Computed values

crystal & system & method & remark & defect transition level above the valence band of In$_{0.5}$Ga$_{0.5}$As for charge +1 → 0, without lattice relaxation after the transition [eV] & E$_{rel}$ (q: +1 → 0, after the vertical transition) [eV] & defect transition level above the valence band of In$_{0.5}$Ga$_{0.5}$As for charge 0 → +1, without lattice relaxation after the transition [eV] & E$_{rel}$ (q: 0 → +1, after the vertical transition) [eV] & ΔQ (+1/0) [amu^½ Å] \\
\hline
As on Ga's site near the interface of Al2O3 on cation-terminated In0.5Ga0.5As(001) & 3.1 Å into the In0.5Ga0.5As from interface 1, the upper cation-terminated (001) face of In0.5Ga0.5As against Al2O3, at a site bonded to 4 As & HSE06 & one site in one model; the defect moves or rebonds away from this site; this method missed its lab check; includes rebonding & 0.70 & 0.26 & -0.20 & 0.63 & 16.5 \\